Computed values

Task: estimate the r²SCAN+rVV10 result for rhombohedral F2 N8 Y6 Zr3 (R-3m, #166).
Answer: formation energy -2.3 eV per atom

Q: What does r2SCAN give for the (22-1) surface of BaPbCo2Fe2F12 (Cc)?
A: The surface energy is 0.5 J/m².

Q: What does PBEsol give for the hexagonal Ge1 Mg1 Pt1 (30-32) surface (P-62m, #189)?
A: The surface energy is 1.1 J/m².

Task: estimate the the study of a defect in HSE06 (on r²SCAN's structures) result for the point defect F$_\text{O}$ in monoclinic B4 Cs3 Na9 O12 (Cm, #8).
Answer: dopant donor level below the conduction-band bottom, by HSE06 0.78 eV, defect's acceptor level by HSE06, above the valence-band top 3.86 eV and defect's deepest level by HSE06, from the nearer band edge 0.78 eV

Task: estimate the r2SCAN result for the monoclinic Al1 Ir2 O6 (011) surface (P2$_{1}$/c, #14).
Answer: work function 6.0 eV

Task: estimate the r²SCAN+rVV10 result for orthorhombic zinc germanium nitride (Pna2$_{1}$, #33).
Answer: formation energy -0.4 eV per atom

Q: What does r2SCAN give for Hf2Re3Al (P63/mmc)?
A: The density is 15.44 g/cm³, the cohesive energy is 7.03 eV/atom and the states at Fermi level is 0.365 per eV per atom.

Task: estimate the r2SCAN result for NaHf2N3 (P63/mmc).
Answer: density 9.24 g/cm³, energy above competing phases 8 meV/atom and cohesive energy 6.35 eV/atom

Q: What does r2SCAN give for tetragonal Co1 Ga1 Sc2 (P4/mmm, #123)?
A: The formation energy is -0.5 eV per atom.

Task: estimate the r²SCAN+rVV10 result for monoclinic Gd2 Ge1 O5 (P2$_{1}$/c, #14).
Answer: volume 13 Å³ per atom

Q: What does r2SCAN give for cubic Al31 Ir32 Zn1 (Im-3m, #229)?
A: The shear modulus is 135 GPa and the Young's modulus is 343 GPa.

Task: estimate the r2SCAN result for the monoclinic Al16 As1 P15 (001) surface (P2/m, #10).
Answer: surface energy 0.3 J/m²